DFT results

PBE gives the (100) surface of InCu3O2 (space group P2) (4.6 Å film) a surface energy σ of 0.39 J/m².
LAK predicts that the (11-20) surface of CdZnS2 (space group R3m) (8.0 Å film) (remark: doubtful: it includes the strain energy of another functional's geometry) has a surface energy σ of 0.47 J/m².
CHGNet 0.3.0 (machine-learned potential) gives a (010) slab of scandium aluminum nitride (Sc₃AlN₄) (space group C2/m) (4.6 Å thick film) a surface energy σ of 1.72 J/m².
r²SCAN+rVV10 predicts that a (110) slab of Heusler MnCo₂Si (space group Fm3̄m) (7.9 Å thick film) (remark: doubtful: it includes the strain energy of another functional's geometry) has a surface energy σ of 2.83 J/m².
PBEsol gives the (11-20) surface of TaInSe2 (space group P-6m2) (10.2 Å film) a surface energy σ of 0.89 J/m².
PBEsol predicts that the (001) surface of ZnSnSb2 (space group P-4m2) (14.1 Å film) has a surface energy σ of 0.21 J/m².
PBEsol predicts that the (001) surface of bcc Fe (space group Im-3m) (4.3 Å film) (remark: doubtful: it includes the strain energy of another functional's geometry) has a surface energy σ of 3.24 J/m². In the lab, Fe (δ, Im-3m) shows a mean surface energy of 2.08 J/m² (polycrystal).
PBEsol gives the (010) surface of TiGeO4 (space group Cmmm) (6.4 Å film) a surface energy σ of 0.74 J/m².